{"formula": "tetragonal Ni8Sn", "sg": "I4/mmm", "case": "under biaxial strain of +1.5% in the (001) plane", "xc": "PBEsol", "remark": "without LO-TO splitting", "highest optical phonon frequency at Γ [cm^-1]": 271}
{"formula": "orthorhombic Rh2CdIn3", "sg": "Fmmm", "xc": "HSE06", "minimum optical phonon frequency ω_min at the Γ point (imaginary modes negative) [cm^-1]": 30.43}
{"formula": "AgAlSe2", "sg": "P-4m2", "case": "+2.4% biaxial strain in the (001) plane", "xc": "LDA", "energy difference ΔE with respect to the unstrained lattice [meV/atom]": 5.008, "average of the two in-plane principal stresses (tension taken as positive) [GPa]": 1.365}
{"formula": "monoclinic MgSiO3 (magnesium metasilicate)", "sg": "C2/m", "xc": "HSE06", "calculated Eg (direct) [eV]": 6.891, "experiment": "MgSiO3 (enstatite, Pbca): band gap 8.8 eV (300 K, normal-incidence specular reflectance)"}
{"formula": "trigonal Rh3PtGa2", "sg": "P-3m1", "xc": "PET-OMat-S (machine-learned potential)", "bulk modulus B0 [GPa]": 193}
{"formula": "LaZn3", "sg": "P63/mmc", "xc": "mBEEF", "remark": "doubtful: it includes the strain energy of another functional's geometry", "E_form [eV per atom]": -0.3}
{"formula": "tetragonal ordered AgI0.5Cl0.5", "sg": "P4/mmm", "xc": "r2SCAN+D3(BJ)", "highest zone-center phonon frequency of the computed cell [cm^-1]": 154.9}
{"formula": "CdI2-type tin diselenide", "case": "uniaxial strain ∥ [1-100]: +2.25%, transverse dimensions constant", "xc": "QSGW", "calculated VBM–CBM gap [eV]": 1.5, "experiment": "unstrained SnSe2 (CdI2 type, P-3m1): band gap 0.97 eV (single crystal, 300 K, indirect, forbidden transitions, optical absorption edge)"}
{"formula": "tetragonal YAu2Si2", "sg": "I4/mmm", "xc": "r²SCAN", "remark": "without LO-TO splitting", "highest optical phonon frequency at Γ [cm^-1]": 485}
{"formula": "monoclinic PbSn5Te6", "sg": "C2/m", "xc": "r²SCAN", "remark": "doubtful: the gap is so narrow that the bands may be inverted", "mh* (harmonic average over directions) [m_0]": 0.038}
{"formula": "monoclinic CdSnSiO5", "sg": "C2/c", "xc": "optB88-vdW", "remark": "doubtful", "mh* (harmonic average over directions) [m_0]": 2.761}
{"formula": "tetragonal ordered Zr0.5Ti0.5CoCuIn", "sg": "P-4m2", "case": "under biaxial strain of +1.6% in the (110) plane", "xc": "PET-MAD-S 1.6 (machine-learned potential)", "volume [Å³ per atom]": 15}